monoclinic indium germanate (-2.4% isotropic strain within the (100) plane) was studied in PBE0-1/3, where its calculated band gap equals 5.58 eV. Measurements on unstrained In2Ge2O7 (C2/m) find a band gap of 4.43 eV. Within HISS, YPt4Ag [No. 216] (cell parameters taken from CaPt4Ag) is found to have a calculated band gap of 0.00 eV. ferroelectric lithium niobate [No. 161] (strained +4.5% in shear between [0001] and [11-20]) was studied in PBEsol+DMFT, where its calculated band gap equals 4.76 eV. Measurements on unstrained LiNbO3 (R3c) find a band gap of 4.0 eV (approximate). K2CaBr4 [No. 139] was studied in MS-B86bl, where its calculated band gap equals 4.79 eV. LiIrSi2O6 [No. 146] was studied in HISS, where its calculated band gap equals 5.94 eV. Within LDA, LiScHfCoCu2Al3 [No. 6] is found to have a calculated band gap of 0.00 eV. RuFe3Zn4 [P4/mmm] (on the lattice of RuFe3Al4) was studied in HSE06 (remark: doubtful: the cell isn't fully relaxed), where its calculated band gap equals 0.00 eV. Within PBEsol, Nb2CoAl4 [No. 8] (spin-paired calculation) is found to have a calculated band gap of 0.00 eV. Within HSE12s, In2Ga3Al3As8 [No. 156] (20% unlike-species pairs, P3m1 ordering) is found to have a calculated band gap of 1.23 eV. vanadium pentasulfide [No. 11] (uniaxially strained by +1% along [010], zero transverse strain) was studied in rev-vdW-DF2, where its calculated band gap equals 0.00 eV. ZrRuSi [No. 46] was studied in MVS, where its calculated band gap equals 0.00 eV. In the lab, ZrRuSi (Fe2P type, P-62m) shows a band gap of 0 eV (a metal, no gap). Within HSE06+D3(BJ), AgS2TaO7 [No. 63] is found to have a calculated band gap of 3.59 eV. Pb5Se2S2Te [Immm] (on the lattice of Ba5Se2S2Te) was studied in PBEsol, where its calculated band gap equals 0.55 eV. Within r2SCAN+SOC, InGaAsSb [P3m1] is found to have a calculated band gap of 0.00 eV. Within HSE06, CrFeIr2 [Pmmm] (+1% biaxial strain in the (001) plane) is found to have a calculated band gap of 0.00 eV. Within HSE06, BaYMn4P4 [No. 123] is found to have a calculated band gap of 0.00 eV. Mg4LaAl3 [No. 123] (-1% isotropic strain within the (100) plane) was studied in HSE06, where its calculated band gap equals 0.00 eV. Ni2PdSn [Ama2] (at 4 GPa) was studied in HSE06, where its calculated band gap equals 0.00 eV. Within r²SCAN, CuAgCdGeSe2Te2 [No. 1] ([010] axis strained uniaxially by -1%) is found to have a calculated band gap of 0.16 eV. Pb2BeZnSe4 [No. 47] was studied in HSE06, where its calculated band gap equals 0.00 eV. RbYbSe2 [No. 166] (+0.5% isotropic strain within the (0001) plane) was studied in CAM-B3LYP (remark: 4f levels left out), where its calculated band gap equals 5.69 eV. Within PBEsol, Ti5Fe [No. 65] is found to have a calculated band gap of 0.00 eV. Within LAK, BaCaMg4Sb4 [No. 65] (cell parameters taken from BaCaMg4Bi4) is found to have a calculated band gap of 0.70 eV. Ta4ZnTlC2 [No. 187] was studied in PBEsol, where its calculated band gap equals 0.00 eV. CoCu3Al3 [No. 160] was studied in HISS, where its calculated band gap equals 0.00 eV. Within PBEsol, MgPb3S4 [No. 166] is found to have a calculated band gap of 0.20 eV. Mn2Pt5Co [No. 156] ((0001) plane strained biaxially by +3%, remaining dimensions unchanged) was studied in MS0, where its calculated band gap equals 0.00 eV. Within rev-vdW-DF2, Hf2TeSe6 [No. 162] is found to have a calculated band gap of 1.12 eV. Within HSE06, GaAl2P3 [No. 9] (uniaxially strained by +2% along [100], zero transverse strain) is found to have a calculated band gap of 2.26 eV. SrAu2GeS2Se2 [No. 18] (54% unlike-species pairs, P21212 ordering) was studied in HSE12s (remark: doubtful: the cells may differ in a second way, such as a distortion that only some of them made, so their differences needn't come from the stated change), where its calculated band gap equals 2.04 eV. YOF [R-3m] (on the lattice of BiOF) was studied in HSE06+D3(BJ), where its calculated band gap equals 6.10 eV. Zr2FeCo [No. 123] was studied in LDA, where its calculated band gap equals 0.00 eV.